At the r²SCAN+rVV10 level, the band of the symmetric Al-O stretch of OH bonded to Al (mixed with the Al-O stretch of O bonded to Al and Si; bend of OH bonded to Al; one mode per cell) at the reacting site before the step Al-O-H* + Hf(NMe2)4 → Al-O-Hf(NMe2)3* + HNMe2 (earlier: AlMe3 monomer binds at O-H and loses Me as CH4, then H2O replaces the grafted group's Me with OH, releasing CH4 (twice)) on α-cristobalite SiO2(101) with 4.9 single silanols per nm² (1.6 nm² cell) shows an average length of the bonds undergoing the stretching vibration of 1.726 Å and a longitudinal interatomic force constant (Cartesian IFC) of the bond of 20.2 eV/Å².